First-principles data

Compound, Case, Functional, Remark, Transition level above valence band of 4H-SiC (+2/+1) [eV], Transition level above valence band of 4H-SiC (+1/0) [eV], Transition level above valence band of 4H-SiC (0/-1) [eV]
interstitial C near the interface of SiO2 on the polar faces of 4H-SiC, "0.9 Å into the amorphous SiO2 from interface 1, the Si face, (0001), of 4H-SiC against SiO2, bonded to 1 C + 1 O + 1 Si at charge +2, bonded to 1 C + 2 Si at charge -2", DFT (r2SCAN), one site in one model; the defect moves or rebonds away from this site; the same calculation in HSE06 missed its lab check, 0.37, 1.20, 1.91